Compound & Symmetry & System & Theory & Remark & Result & experimental value \\
\hline
HfWO$_5$ & Cc, monoclinic & - & DFT-PBE & doubtful & harmonic mean of the directional hole effective masses 3.649 m_0 & - \\
Zr$_2$CSn MAX phase & - & uniaxially strained by -0.8% along [11-20] & DFT-r2SCAN & - & cell volume per atom 18.0 Å^3/atom & - \\
zincblende Sn$_{0.5}$Ge$_{0.5}$ & - & - & GFN1-xTB (tight binding) & - & bulk modulus 65 GPa & - \\
3R-tungsten disulphide & - & at 1.5 GPa & HSE06@PBE & - & computed minimum direct band gap 2.502 eV & WS2 (3R, R3m) at ambient pressure: smallest direct gap 2.06 eV (77 K, A exciton transition energy, exciton binding not added) \\